Simulation summary

m-zirconium oxide, (F$_\text{O}$–Cl$_\text{O}$) defect complex, charge +1, spin 1/2, on the O site with 3 Zr at a mean 2.09 Å and the O site with 3 Zr at a mean 2.09 Å, about C1 symmetry, nucleus: Zr with 7 O at 2.05 to 2.28 Å, 3.18 Å from the atom with the most spin
functional: DD-PBE0 on HSE06 geometries
remark: hardly checked against measurements for such a metal; the orbital term is left out, and may be large; the isotropic part lacks core polarization
⁹¹Zr anisotropic hyperfine coupling constant b (A∥ = a + 2b): -4.09 MHz

ZrSiO4 (space group I41/amd), F on O's site next to P on Si's site, charge -1, spin 1/2, about C1 symmetry, nucleus: Zr with 1 F at 2.10 Å and 7 O at 2.17 to 2.33 Å, 3.47 Å from the atom with the most spin
functional: r2SCAN on HSE06 geometries
remark: hardly checked against measurements for such a metal; this charge is never the stable one; the orbital term is left out, and may be large; the isotropic part lacks core polarization; in a test radical the isotropic part was over 25% off the all-electron value
⁹¹Zr anisotropic hyperfine coupling constant b (A∥ = a + 2b): -8.39 MHz